Simulation summary

Q: What does vdW-DF give for Ti3GaC [Pm-3m] (biaxially strained by +3% in the (001) plane)?
A: The density of states within about 0.2 eV of the Fermi energy is 0.793 states/eV per atom, the E_strained − E_unstrained is 25.78 meV per atom and the average of the two in-plane principal stresses (tension taken as positive) is 8.458 GPa.

Q: What does r²SCAN-L give for Cu2SnSTe2 [P3m1]?
A: The average volume per atom is 21.6 Å³ per atom.

Task: estimate the MACE-MPA-0 (machine-learned potential) result for ZrAgSn [I4/mmm].
Answer: bulk modulus K 105 GPa

Task: estimate the HSE06 result for K2OsO2F4 [C2/m].
Answer: mass density 4.462 g/cm^3 and lattice angle β of the conventional cell 92.92 degrees

Task: estimate the LDA (VWN) result for SrAu5Zn [I-4m2] (remark: doubtful: the k-mesh, or the interpolation on it, may be too coarse).
Answer: density of states within about 0.2 eV of the Fermi energy 0.386 states/eV per atom

Task: estimate the HSE06 result for Cs5AgO2Te [P4/mmm].
Answer: calculated band gap Eg 2.21 eV

Q: What does GGA-PBEsol give for Ru3AlCo3 [R3m] (remark: not the ground state)?
A: The density of states within about 0.2 eV of the Fermi energy is 1.229 states/eV per atom, the spin polarization near the Fermi level is -16.72 % and the max. atomic spin moment ms is 1.545 μ_B.

Q: What does r²SCAN+D3(BJ) give for β-GaSe [P63/mmc] (under uniaxial strain of -0.5% in the [0001] direction)?
A: The threshold energy for strong absorption (10 per micrometer) is 3.135 eV, the R(589 nm) is 24.87 %, the refractive index at 589 nm is 2.988, the optical constant k at λ = 589 nm is 0.049, the refractive index at 193 nm is 1.848 and the optical constant k at λ = 193 nm is 2.025.
As measured, unstrained GaSe (phase not stated) has a refractive index of 2.75 (single crystal, at 1547 nm).

Task: estimate the GGA-PBEsol result for NiVGe [I4/mmm] (in the unit cell of TiVGe).
Answer: calculated band gap Eg 0.00 eV

Q: What does r²SCAN give for IrSbS [P21/c]?
A: The enthalpy of formation is -0.58 eV/atom.

Task: estimate the r²SCAN result for Fe5Ga2Si [I4/mmm] (+1.5% biaxial strain in the (001) plane, other dimensions held).
Answer: calculated band gap Eg 0.00 eV

Task: estimate the OFR2 result for Cu7Cd [Fm-3m] (at a pressure of 20 GPa).
Answer: calculated band gap Eg 0.00 eV